First-principles data

With ωB97X-D3(BJ), we obtain for gaseous HfH(NMe2)3⁻ (doublet, anion of: tris(dimethylamido)hydridohafnium) (remark: more diffuse functions might bind the anion more; the ion is at best metastable) a Hirshfeld charge on the Hf atom of 0.34 e, a Hirshfeld charge on the lone H on the central Hf of -0.26 e, a least positive Hirshfeld charge on one dimethylamido ligand of -0.41 e, a most positive Hirshfeld charge on one dimethylamido ligand of -0.33 e, a Hirshfeld spin population on the Hf atom of 0.75 and a Hirshfeld spin population on the lone H on the central Hf of 0.03.

Calculations on interstitial hydrogen in 4H-SiC [P6₃mc, no. 186] (4H polytype, charge 0, spin 1/2, about C3v symmetry, nucleus: Si with 4 C at 1.88 to 1.89 Å, 3.95 Å from the atom with the most spin, mean of 3 alike) with r2SCAN on HSE06 geometries (remark: this charge is never the stable one) yield a net spin on the atom (in its Voronoi cell) of 0.018 electrons.

Calculations on a bilayer of WSSe (S-W-Se from the bottom) on MoSe2 midway between AbA BcB and AbA CaC stacking (sites lettered from the bottom, anions in capitals, strained to a common lattice) with RPA@PBEsol on r2SCAN+rVV10 geometries (remark: not checked against measurements; sensitive to the layer spacing, which this method didn't relax) yield an energy relative to AbA BcB stacking of 17.98 meV per unit cell.

Calculations on an iridium substitutional in C [Fd3̄m, no. 227] (charge -1, atom: C with 3 C at 1.50 Å and 1 Ir at 1.84 Å, 1.8 Å from the defect) with HSE06 ΔSCF on r2SCAN geometries (remark: such values missed their lab check) yield a core-level C 1s binding-energy shift (relative to the perfect crystal) of -3.49 eV.

With harmonic transition-state theory on r2SCAN+rVV10//rev-vdW-DF2, we obtain for *SiH₃SiH₂SiH₂ → *SiH₂SiH₂ + *SiH₃ on the Si-terminated (111) facet of C54-TiSi₂ (remark: the same calculation in rev-vdW-DF2 missed its lab check on barriers) a log10 of the forward rate constant in s⁻¹ (200 °C) of 7.9, a log10 of the forward rate constant in s⁻¹ (300 °C) of 8.7, a log10 of the forward rate constant in s⁻¹ (400 °C) of 9.2 and a log10 of the backward rate constant in s⁻¹ (300 °C, per site at unit coverages) of 7.8.

With harmonic transition-state theory on RPBE//rev-vdW-DF2, we obtain for Mo–F bond scission of MoF* to Mo* + F* over the Si termination of Mo₃Si(110) (remark: the saddle has no imaginary mode on a rigid slab; an earlier saddle may be higher) a log10 of the forward rate constant in s⁻¹ (200 °C) of 0.2, a log10 of the forward rate constant in s⁻¹ (300 °C) of 2.3, a log10 of the forward rate constant in s⁻¹ (400 °C) of 3.7 and a log10 of the backward rate constant in s⁻¹ (300 °C, per site at unit coverages) of 7.0.

Calculations on the reaction Mo(NH)(CO)3* → Mo(NH)(CO)2* + CO* on Mo/N-terminated β-Mo2N(001) with RPBE//rev-vdW-DF2 (remark: only an estimate, as no saddle converged) yield an activation barrier from the adsorbed reactant of 0.33 eV.

Calculations on wurtzite AlN with 66.7% Ga on the cation sublattice (stress-free, one quasi-random Ga32Al16N48 cell) with r2SCAN+rVV10 yield a longitudinal sound speed along c at open circuit of 8.90 km/s.

With ωB97X-D3(BJ), we obtain for the gas-phase protolysis TaCl5 + CH3OH → Ta(CH3O)Cl4 + HCl a Ta-Cl distance (reacting bond in the first reactant) of 2.27 Å, a Ta-Cl Mayer bond order (reacting bond in the first reactant) of 1.22, a Hirshfeld charge on the Ta in the first reactant of 0.61 e, a H-O distance (reacting bond in the second reactant) of 0.96 Å and a H-O Mayer bond order (reacting bond in the second reactant) of 0.98.

With r2SCAN+rVV10, we obtain for the reaction Ru(chd)(CO)3 → Ru(chd)(CO)2* + CO* (Ru(chd)(CO)3 = tricarbonyl(1,3-cyclohexadiene)ruthenium) at a full inhibitor layer of bis(dimethylamino)dimethylsilane (bound by SiMe2(NMe2)2 → SiC6H17N2* + ½ H2; 1.9 per nm²), less one molecule per cell, on clean (0001) facet of Ru (1.57 nm² cell) (remark: an unconfirmed saddle) a reacting Ru-C distance at the transition state (shorter of two) of 2.08 Å and a reacting Ru-C distance at the transition state (longer of two) of 2.45 Å.

Calculations on an O atom (bonded to 1 In, 2 Ga and 1 Zn; to 1 In and 2 Ga without the defect; 3.62 Å from the defect) at interstitial H (charge +1; as a hydroxyl; nearest metals Zn at 2.6 Å, Ga at 2.7 Å, In at 2.7 Å, Zn at 2.7 Å and Zn at 2.8 Å) in InGaZnO₄ (amorphous, quench rate = 270 K/ps) with HSE06 on r2SCAN geometries (remark: such values missed their lab check; a learned potential made the glass) yield a quadrupole coupling C_Q of ¹⁷O of -3.68 MHz.

Calculations on the gas-phase reaction Hf(NMe2)4(py) → Hf(NMe2)4 + pyridine (py: pyridine) with PBE0-D3(BJ) yield a Hf-N distance to the leaving ligand in the reactant of 2.507 Å, a total Wiberg-Mayer bond order to the leaving ligand of 0.25, a relaxed force constant of the bond that breaks of 56 N/m, a Bader charge on the leaving ligand in the reactant of 0.02 e and an electronic dissociation energy to unrelaxed fragments of 93 kJ/mol.